First-principles data

When LaCu2ZnGa in I-4m2 is calculated with r2SCAN meta-GGA, the shortest Cu–Cu distance is 2.47 Å, the minimum Cu–Ga interatomic distance is 2.49 Å, the minimum Cu–Zn interatomic distance is 2.49 Å and the minimum La–Cu interatomic distance is 3.23 Å.
We ran r2SCAN meta-GGA on tetragonal Br1 Cu1 F6 Rb2 in I4/mmm and found that its minimum Cu–F interatomic distance is 1.78 Å, its minimum Br–F interatomic distance is 1.96 Å and its minimum Rb–F interatomic distance is 3.19 Å.
When monoclinic F6 Sr2 Zn1 in P21/c is calculated with r2SCAN meta-GGA, the minimum Zn–F interatomic distance is 1.97 Å and the minimum Sr–F interatomic distance is 2.45 Å.
When rhombohedral Cl6 Rb1 Re1 in R-3 is calculated with r2SCAN+rVV10, the minimum Re–Cl interatomic distance is 2.32 Å and the minimum Rb–Cl interatomic distance is 3.45 Å.
We ran r2SCAN+rVV10 on monoclinic Au1 F8 H2 Rb1 in C2/m and found that its minimum H–F interatomic distance is 0.95 Å, its minimum Au–F interatomic distance is 1.91 Å and its minimum Rb–F interatomic distance is 2.86 Å.
We ran r2SCAN meta-GGA on rhombohedral Ba2 Cu2 Ir1 O6 in R-3m and found that its minimum Cu–O interatomic distance is 1.86 Å, its minimum Ir–O interatomic distance is 1.97 Å and its minimum Ba–O interatomic distance is 2.74 Å.
When monoclinic Br4 Li1 Pb1 Rb1 in P21/m is calculated with r2SCAN+rVV10, the minimum Li–Br interatomic distance is 2.43 Å, the minimum Pb–Br interatomic distance is 3.00 Å and the minimum Rb–Br interatomic distance is 3.29 Å.
We ran r2SCAN meta-GGA on tetragonal Mg1 Pd14 Pt1 in P4/mmm and found that its minimum Mg–Pd interatomic distance is 2.76 Å, its shortest Pd–Pd distance is 2.76 Å and its minimum Pd–Pt interatomic distance is 2.76 Å.